Simulation summary

HSE06 on r2SCAN+rVV10 geometries predicts that an anatase cell of 8 TiO2 units with nitrogen replacing 1 of the oxygen atoms and 1 H in the interstices (lowest arrangement found, stress-free) (remark: the same calculation in r2SCAN+rVV10 missed its lab check; these methods wrongly put other TiO2 phases below rutile) has a relative phase energy E − E(rutile) of -97.2 meV per formula unit.
PBEsol predicts that α-PbO2-type TiO2 with 1 Lu for Ti and 1 Ta for Ti in 8 formula units (lowest arrangement found, stress-free) (remark: the same calculation in r2SCAN+rVV10 missed its lab check; functionals give different forms of the α-PbO2-type cell; these methods wrongly put other TiO2 phases below rutile; the α-PbO2-type cell's phonons weren't tested) has a relative phase energy E − E(rutile) of -48.5 meV per formula unit.
HSE06 on r2SCAN+rVV10 geometries predicts that brookite TiO2 with 2 Mg for Ti and 2 O vacancies in 8 formula units (lowest arrangement found, stress-free) (remark: the same calculation in r2SCAN+rVV10 missed its lab check; the rutile cell is probably only metastable; the brookite cell is partly reconstructed; these methods wrongly put other TiO2 phases below rutile; the brookite cell's phonons weren't tested) has a relative phase energy E − E(rutile) of -151.9 meV per formula unit.
PBEsol predicts that TiO2 in the α-PbO2 structure with 6 Ti replaced by Ge in a cell of 8 formula units (one quasi-random cell, stress-free) (remark: the same calculation in r2SCAN+rVV10 missed its lab check; these methods wrongly put other TiO2 phases below rutile; the α-PbO2-type cell's phonons weren't tested) has a relative phase energy E − E(rutile) of 22.5 meV per formula unit.